PBE0-D3(BJ) on r²SCAN+rVV10 geometries predicts that one CO molecule in organosilicate glass (SiCOH) with one methyl group to three Si (modelled as Si30C10O55H30) (at one cell's bottleneck, centred 1.69 Å from the nearest atom of the undisturbed glass, closest contact O to H 2.41 Å) (remark: not checked against measurements; the glass is a bond-switching model) has a permeation barrier (highest point on the lowest-barrier path through the glass, relative to the free gas) of 0.45 eV. r²SCAN ΔSCF on r²SCAN+rVV10 geometries gives an O atom (bonded to C and Hf) of intact adsorbed Hf(OMe)4 on clean Mo(110) surface (adsorbed at a surface density of 0.89 × 10¹⁴ per cm²) (remark: not checked against measurements; the hole is probably overscreened in this small cell) a core-level O 1s binding-energy shift (relative to O bonded to C and Hf in gaseous Hf(OMe)4, after adding the adsorbate-free surface's work function) of -0.71 eV and a final-state (screening) part of the O 1s shift (relative to O bonded to C and Hf in gaseous Hf(OMe)4, after adding the adsorbate-free surface's work function) of -1.94 eV. PBE0-D3(BJ)//ωB97M-V gives the gas-phase reaction Mo(O)HBr3 → MoOBr2 + HBr (remark: not checked against measurements; the products need a change of spin) a one-step enthalpy of the transition state relative to the reactants at 298 K of 78.2 kJ mol⁻¹. PBEsol ΔSCF on r²SCAN+rVV10 geometries predicts that a Ni atom (in C3NiO3; bonded to 3 C, and to 2 Ni and Al of the surface) of reacted Ni(CO)4 (split into C3NiO3 (on Al and Ni) and CO (on Ni)) on clean NiAl(110) surface (adsorbed at a surface density of 1.08 × 10¹⁴ per cm²) (remark: not checked against measurements; other products may be lower; less sure for a transition metal in a compound) has an E_B(Ni 2p3/2) + Φ(adsorbate-free surface) − E_B(Ni 2p3/2 of Ni bonded to 4 C in gas-phase Ni(CO)₄) of -3.21 eV. PBEsol ΔSCF on r²SCAN+rVV10 geometries predicts that an N atom (in C2H7NSi; bonded to 2 C and Si) of the adsorbed product of the step O-H* + O-SiH(NMe2)2* → (O)2SiH(NMe2)* + HNMe2 (earlier: SiH(NMe2)3 binds at O-H and loses NMe2 as HNMe2) on amorphous SiO₂ with 4.1 OH groups/nm² (adsorbed at a surface density of 0.69 × 10¹⁴ per cm²) (remark: not checked against measurements; one small patch, and a learned potential made the glass; the surface is metastable, as it has a lower form; the product may have lower forms) has a ΔE_B(N 1s) relative to gas-phase 3DMAS (N bound to 2 C and Si) of 0.58 eV. DFT (PBEsol) gives Sn on Al's site at the 1/2⟨110⟩ edge dislocation in Al [Fm-3m] (Burgers vector 1/2⟨110⟩, line along ⟨112⟩, glide plane (111), one defect per 9.8 Å of line) a distance between Sn and its closest neighboring atom at the core of 2.83 Å, a Loewdin partial charge of the tin atom at the dislocation core of 0.14 e, a lowest-energy site to core center distance of 1.5 Å and a Voronoi excess volume of its most favourable core site before segregation of 7.4 %. RPBE//rev-vdW-DF2 predicts that PH₂* → PH* + H* on the Si-terminated NiSi₂(111) surface has a forward activation barrier from the adsorbed reactant of 0.88 eV. hybrid DFT (HSE06) gives an interstitial Li atom in monoclinic zirconium(IV) oxide [P2₁/c] (in the lowest-energy configuration along its migration path) (remark: a rival form or path lies close; not checked against measurements) a lowest principal value of the elastic dipole tensor for q = +1, E_F = E_VBM (positive = expansive) of -2.1 eV, a middle principal elastic dipole moment at charge +1, Fermi level at VBM (sign convention: positive expands the crystal) of 3.0 eV and a largest principal value of the elastic dipole tensor in charge state +1 with the Fermi level at the VBM (positive for lattice expansion) of 8.2 eV. HSE06 (partly with r²SCAN force constants) + T-matrix and Boltzmann transport gives substitutional Al on the Si site in zinc-blende GeSi (ordered cell, defect charge -1, defect density 1e20 cm⁻³, scattering by free carriers not included) (remark: the same calculation in r2SCAN missed its lab check on dopants that give free carriers; the change in the bonds probably reaches beyond the atoms calculated; the real, disordered material conducts heat much less well) a phonon heat conductivity at a temperature of 200 K of 145 W m-1 K-1, a phonon heat conductivity at a temperature of 400 K of 76.9 W m-1 K-1 and a phonon heat conductivity at a temperature of 600 K of 53.0 W m-1 K-1. r²SCAN+rVV10 gives Sn-doped tetragonal HfO₂ (P42/nmc) with 6.25% of the cation sites substituted (in-plane cell vectors of the polar phase's (001) plane scaled by -2% biaxial strain, own orientation of lowest energy, one special quasi-random Hf₃₀Sn₂O₆₄ cell) (remark: the tetragonal cell is distorted, and is tetragonal only on average) a volume per cation site of 33.07 Å3 and an average in-plane stress (positive = tensile, negative = compressive) of -5.1 GPa. r²SCAN+rVV10 predicts that RuO4 adsorbed on fluorinated monoclinic HfO2(001), with 7.6 bridging F per nm² (coverage 0.95 per nm², intact) (remark: not checked against measurements; one of several forms of this termination; the surface is metastable, as it has a lower form) has an adsorption energy (negative if bound) of -0.85 eV. DFT (r2SCAN) gives an O atom (bonded to 3 Ga; 2.78 Å from the defect) at an O vacancy (charge +2; the missing O was bonded to 2 In and 1 Ga; nearest metals Ga at 2.1 Å, In at 2.4 Å, In at 2.7 Å, Ga at 3.0 Å and Ga at 3.4 Å) in indium gallium oxide (amorphous, 1 In per 2 Ga) (remark: such values missed their lab check; a learned potential made the glass) a NQCC C_Q for ¹⁷O of 6.05 MHz and an EFG asymmetry parameter η of 0.20.